{"formula": "amorphous In-Ga-Zn-O (In:Ga:Zn = 1:3:2)", "case": "O atom (bonded to 1 Ga and 2 Zn at 1.81 to 1.88 Å), no defects, quench #4", "xc": "DFT-r2SCAN", "remark": "such values missed their lab check; a learned potential made the glass", "quadrupole coupling C_Q of ¹⁷O [MHz]": 4.97, "field-gradient asymmetry η": 0.38}
{"formula": "OH-terminated amorphous SiO2 (4.1 OH nm⁻²)", "case": "reaction O-H* + HfI4 → O-HfI3* + HI at a full inhibitor layer of (dimethylamino)trimethylsilane (bound by SiMe3(NMe2) + H* → SiC3H9* + C2H7N; 2.8 per nm²), less one molecule per cell,, 1.45 nm² periodic slab, gas held at 10 Pa", "xc": "transition-state theory on rev-vdW-DF2//r2SCAN+rVV10", "remark": "not checked against measurements; one patch of a glass that a learned potential made; the slab has a lower form; with estimated vibrations", "log10 of the net rate per site in s⁻¹, ignoring competing reactions (150 °C)": -2.2, "log10 of the net rate per site in s⁻¹, ignoring competing reactions (250 °C)": -2.1, "log10 of the net rate per site in s⁻¹, ignoring competing reactions (350 °C)": -1.9}
{"formula": "Hf0.5Zr0.5O2 in the antipolar Pbca structure with a cation-site C doping level of 12.5%", "case": "0 GPa, Hf14Zr14C4O64 quasirandom supercell, single configuration", "xc": "DFT (LDA)", "remark": "not checked against measurements", "calculated band gap (counting any defect levels) [eV]": 3.1}
{"formula": "R3m-structured InGaZnO4 with 4.9×10²⁰ Sn atoms per cubic centimeter in place of 4% of its Ga atoms", "case": "crystalline, separate Ga and Zn layers, periodic dopants (q = 0), undoped r2SCAN cell, w/o SOC", "xc": "DFT-r2SCAN", "remark": "not checked against measurements", "Fermi level above the conduction band edge (undoped host with as many electrons in rigid bands) [eV]": 0.788, "density of states at the Fermi level (undoped host with as many electrons in rigid bands) [per eV per cm³]": 1.1e+21}
{"formula": "amorphous InGaZnO4 of low density (4.75 g/cm³)", "case": "O atom (bonded to 2 Ga and 1 Zn at 1.83 to 1.99 Å), defect-free, quenched sample 3", "xc": "LAK on r2SCAN geometries", "remark": "such values missed their lab check; a learned potential made the glass", "quadrupole coupling C_Q of ¹⁷O [MHz]": 4.97}
{"formula": "Si dangling-bond trap with three C back-bonds near the nitridated SiO2/4H-SiC interface on the polar faces", "case": "0.7 Å into the 4H-SiC from interface 1, the Si face, (0001), of 4H-SiC against nitrided SiO2, total charge 0, reaction: Si• + H2O → Si-OH + H", "xc": "LC-ωPBE", "remark": "one path at one site in one model; the bonds that change differ from those named; not checked against measurements", "forward barrier [eV]": 1.06, "reverse barrier [eV]": 1.22, "reaction energy (final less initial state) [eV]": -0.16}
{"formula": "Cu substituting for Hf in free-standing monolayer 1T-HfS2", "xc": "DFT-HSE06", "remark": "the defect holds the carrier little better than the perfect sheet does; an unsure charge correction; such values missed their lab check", "transition level above valence band (+2/+1) [eV]": -0.40, "transition level below conduction band (+2/+1) [eV]": 2.58, "transition level relative to the vacuum level (+2/+1) [eV]": -7.45}
{"formula": "Sc2O3 (amorphous)", "case": "one H2O molecule, lowest-energy site in one cell, centered 1.58 Å from the nearest atom of the pristine glass, shortest contact H–O 1.40 Å", "xc": "r2SCAN+rVV10", "remark": "not checked against measurements; a learned potential made the glass; bonds of the glass change; for the intact gas, which may also react with the glass", "solution energy (from the free gas, negative if bound) [eV]": -0.55, "zero-point correction to the solution energy [eV]": 0.07}
{"formula": "gamma-InSe", "sg": "R3m", "case": "interstitial Cl", "xc": "DD-RSH-CAM", "remark": "a lower state may be missing; this method missed its lab check", "highest stable charge [e]": 1, "lowest stable charge [e]": -1}
{"formula": "InSb", "sg": "F-43m", "case": "(111) lamella of four hexagonal-stacked layers, both interfaces combined", "xc": "PBEsol on r2SCAN geometries", "remark": "not checked against measurements", "fault energy [mJ/m²]": 70.2}
{"formula": "t-HfO2 (100) slab in vacuum (P42/nmc, 8 cation layers)", "case": "indices for (a, b, c) = (3.6, 3.6, 5.2) Å, 1 H2O(ads) per 37 Å² on each side", "xc": "r2SCAN+rVV10", "remark": "not checked against measurements; it may have no barrier to the lower form; only metastable", "polar displacement of the cations relative to the anions in the film's middle (in-plane magnitude) [Å]": 0.024, "polar displacement of the cations relative to the anions in the film's middle (out-of-plane magnitude) [Å]": 0.003}
{"formula": "process H2O + Ge(OH)(GeH3)(SiH3)2 → GeH4 + Ge(OH)2(SiH3)2 in the aqueous phase", "case": "purely implicit solvation in pure water, undissociated molecules at 1 M", "xc": "DLPNO-CCSD(T)/CBS//B3LYP-D4 plus ωB97M-V/SMD solvation", "remark": "checked against only a few measurements", "Gibbs energy of reaction at 25 °C [kJ/mol]": -1.5}
{"formula": "gaseous InMe(NH3)⁺", "case": "doublet, cation of: ammine(methyl)indium", "xc": "ωB97X-D3(BJ)", "In-C distance [Å]": 2.202, "In-N distance [Å]": 2.400, "C-In-N angle [degrees]": 103}
{"formula": "breakdown of BHN(CH3)2 already adsorbed on molybdenum (110) into N(CH3)2* and BH*", "xc": "harmonic transition-state theory on r2SCAN+rVV10//rev-vdW-DF2", "remark": "the same calculation in rev-vdW-DF2 missed its lab check on barriers", "log10 of the forward rate constant in s⁻¹ (200 °C)": -1.3, "log10 of the forward rate constant in s⁻¹ (300 °C)": 1.2, "log10 of the forward rate constant in s⁻¹ (400 °C)": 3.0, "log10 of the backward rate constant in s⁻¹ (300 °C, per site at unit coverages)": 3.8}
{"formula": "Al in place of one Ru atom 2.2 Å below the Ru/Si-terminated CsCl-type RuSi(110) surface", "xc": "rev-vdW-DF2", "height of Al above the clean surface's top atoms [Å]": -2.02, "displacement of Al from the lattice site [Å]": 0.19, "distance from Al to the nearest Ru [Å]": 2.56, "distance from Al to the nearest Si [Å]": 2.61, "Bader charge of Al [e]": 1.85, "largest displacement of a host atom [Å]": 0.37}
{"formula": "CoZr6As2", "sg": "P-62m", "case": "r2SCAN-relaxed structure", "xc": "DFT-HSE06", "ballistic conductance per area (across the (0001) plane) [×10¹⁵ S/m²]": 0.764, "ballistic conductance per area (across the (10-10) plane) [×10¹⁵ S/m²]": 0.235, "ballistic conductance per area (across the (11-20) plane) [×10¹⁵ S/m²]": 0.236, "ballistic conductance per area (across the (10-11) plane) [×10¹⁵ S/m²]": 0.685}
{"formula": "Si-I", "case": "Zn-vacancy complex, net magnetization 0 μB (q = 0), 1 μB (q = -1)", "xc": "HISS", "remark": "it has rearranged away from the named sites; such values missed their lab check", "vertical emission energy if radiative (electron capture at charge 0) [eV]": 0.52, "vertical photoionization energy (electron release from charge -1) [eV]": 0.93, "vertical emission energy if radiative (hole capture at charge -1) [eV]": 0.48, "vertical photoionization energy (hole release from charge 0) [eV]": 0.90}
{"formula": "ruthenium incorporated on the aluminum sublattice at the 35.4° asymmetric Σ27 boundary joining the (1 -4 1) and (-11 -4 5) faces of two CsCl-type RuAl grains", "case": "antisites at 3.53 at./nm² in the lowest-energy distribution found", "xc": "DFT-r2SCAN", "remark": "not checked against measurements", "segregation energy from a substitutional site in bulk RuAl (negative if bound) (mean per antisite atom) [eV]": -0.52}
{"formula": "gas-phase reaction NbOCl3 → NbCl3 + O", "xc": "CCSD(T)//PBE0-D3(BJ)", "remark": "not checked against measurements", "reaction enthalpy at 298 K [kJ/mol]": 734.7}
{"formula": "HCOOH adsorbed on β-Si3N4(0001) with 6.0 F and 6.0 NH per nm²", "case": "coverage 0.67 per nm², intact", "xc": "RPBE-D3//r2SCAN+rVV10", "remark": "not checked against measurements", "adsorption energy (negative if bound) [eV]": -0.46}
{"formula": "Pt", "sg": "Fm-3m", "case": "Cu migration by the vacancy mechanism, path: the lowest for long-range travel, on Pt's site, paired with a vacancy of Pt", "xc": "DFT-PBEsol", "migration barrier [eV]": 1.35}
{"formula": "Au adatom on a free-standing 1H-WSe2 monolayer with a nearest-neighbour Se divacancy in the top layer", "case": "adsorbed from above", "xc": "r2SCAN+rVV10", "remark": "this method missed its lab check", "height above the sheet's mid-plane [Å]": 1.83}
{"formula": "bare Rh(111) slab", "case": "C atom (in C8H24N4Ta; bonded to 3 H and N; one of 8 alike) of reacted Ta(NMe2)5 (split into C8H24N4Ta (on Rh) and C2H6N (on Rh)), surface coverage 1.01 nm⁻²", "xc": "r2SCAN ΔSCF on r2SCAN+rVV10 geometries", "remark": "its lab check passed, but had no case like this; other products may be lower; the hole is probably overscreened in this small cell; a charge-transfer final state, so the main line may lie higher", "core-level C 1s binding energy (from the Fermi level, calibrated to one measured line) [eV]": 286.11}
{"formula": "dissociative electron attachment to gas-phase InBr3(C2H4) producing InBr3⁻ and C2H4", "xc": "B2GP-PLYP-D3(BJ)//ωB97X-D3(BJ)", "remark": "not checked against measurements", "thermochemical threshold energy at 0 K [eV]": -1.88}